Simulation summary

We ran harmonic transition-state theory on rev-vdW-DF2 on the reaction SiH3N(CH3)2* → SiH2N(CH3)2* + H* on Ni-terminated δ-Ni2Si(100) (axes b < a < c) precovered with 5.7 Cl per nm² (1.05 nm² of surface per periodic cell) (remark: this method missed its lab check on clean surfaces' barriers; the layer rearranges into a higher form than its reference, and a lower one may exist; may be too fast, as any rise to the separated fragments isn't counted) and found that its log10 γ (reaction probability per gas-phase collision with the surface, no blocking by the layer, 300 °C) is 0.0.
When the reaction Ge-Se + HCl → Ge-Cl + H-Se of one molecule with one Ge-Se bond in amorphous GeSe network (at one 2.48 Å bond picked for a low product, with the attacked Ge bonded to 2 Se and 2 Ge, and the leaving Se to 2 Ge at an angle of 86° to the bond) is calculated with PBE0-D3(BJ) on r2SCAN+rVV10 geometries (remark: a learned potential made the glass), the calculated gamma-point energy gap of the simulation cell before exposure to the molecule is 1.92 eV.